DFT results

crystal & space group & case & functional & remark & result & experiment \\
\hline
L12 Pd3Mn & Pm-3m & - & PBEsol+SOC & - & DOS near E_F (about ±0.2 eV) 1.050 states/eV per atom; highest spin moment of any atom 3.799 μB; maximum absolute local orbital moment 0.006 μB & Pd3Mn (tetragonal, I4/mmm): ordered moment 4.1 μB (for Mn, 77 K) \\
3C-silicon carbide & - & Si-site vanadium, 1 out of 27 & TASK & - & total magnetic moment per cell 1 μB; highest spin moment of any atom 1.081 μB & - \\
Na3TeH & P63/mmc & Se substituting for Te, 1 in 6 & HSE06 & - & calculated maximum bandgap in the neighbourhood of the Fermi energy 3.378 eV; calculated gap between the highest occupied and lowest unoccupied levels 3.378 eV & - \\
Sb3Te2 (10-11) & R-3m & d_slab = 10.9 Å & LDA & doubtful: it includes the strain energy of another functional's geometry & surface energy 0.47 J m⁻² & - \\
RuAlCo8Ni6 & I4/mmm & - & LDA & - & DOS near E_F (about ±0.4 eV) 1.340 states/eV per atom; spin polarization near E_F -42.86 %; highest spin moment of any atom 1.341 μB & - \\
Ru2SrBaO6 & I-42m & Ru-site Sb, 1 out of 6 & r2SCAN+D3(BJ) & - & ΔE_sub -1.14 eV & - \\
Ni3Si & Pm-3m & Cu substituting for Ni, 1 in 24 & HSE06 & doubtful: it includes the strain energy of another functional's geometry & ΔE_sub 0.22 eV & - \\
Cu2GdO4 & I4_1/a & neutral H in an interstitial position, 28 atoms/cell & PBEsol+DMFT & - & maximum dynamically screened moment of a d shell in the paramagnetic state 0.693 μB; max. instantaneous d moment 0.918 μB & - \\